Ga3Al2Sb5 (R3m, No. 160)
functional: PET-OMAD-S (machine-learned potential)
formation energy from the elements: -0.1 eV per atom

GeH4 (Cmcm, No. 63)
functional: r²SCAN
density of electronic states g(E) within roughly 0.2 eV on either side of the Fermi level: 0.143 states/eV per atom

BaSrHfSnO6 (P42/mmc, No. 131)
functional: GGA-PBEsol
bulk elastic modulus: 164 GPa

PbAl2SnO6 (P4/mmm, No. 123), at a pressure of 1.5 GPa
functional: GGA-PBEsol
remark: doubtful
density of electronic states g(E) within roughly 0.2 eV on either side of the Fermi level: 0.194 states/eV per atom

GeSe, nanosheet, biaxial strain ε_∥ = +6%
functional: GGA-PBEsol
conduction-band effective mass: 0.34 m_e

Hf2ZrTiN4 (Cm)
functional: GGA-PBEsol
formation energy from the elements: -2.0 eV per atom

Ga3AlN2As2 (Cmm2, No. 35), biaxially strained by +1% in the (001) plane
functional: SCAN
density of electronic states g(E) within roughly 0.2 eV on either side of the Fermi level: 0.082 states/eV per atom

CoCu3 (Pmm2, No. 25)
functional: rSCAN
remark: doubtful
⟨v_F⟩: 4.526 10⁵ m/s

GeSi2N4 (P21/m)
functional: GGA-PBEsol
theoretical E_g^dir: 3.775 eV

Sn2Ge2Se3Te (P4/mmm, No. 123), at a pressure of 0.5 GPa
functional: PET-OMAD-S (machine-learned potential)
V/N: 25 Å3/atom

B2Nb2SO7 (Cm, No. 8), -3% (010) biaxial strain, out-of-plane dimension fixed
functional: GGA-PBE
theoretical energy band gap: 1.2 eV

Cr2Ga (I4/mmm)
functional: LAK
density of electronic states g(E) within roughly 0.2 eV on either side of the Fermi level: 0.742 states/eV per atom
⟨v_F⟩: 3.191 10⁵ m/s

WGeSi (Cm, No. 8)
functional: DFT-LDA
density of electronic states g(E) within roughly 0.2 eV on either side of the Fermi level: 0.150 states/eV per atom

KGdIr2S6 (P4/mmm, No. 123), at a pressure of 2 GPa
functional: MACE-MPA-0 (machine-learned potential)
V/N: 20 Å3/atom

TiS3 (P21/m, No. 11)
functional: HSE
theoretical energy band gap: 1.1 eV
experimental value: band gap 1.3 eV

Mg2CrCo5B2 (P4/mbm, No. 127)
functional: GGA-PBE
formation energy from the elements: -0.2 eV per atom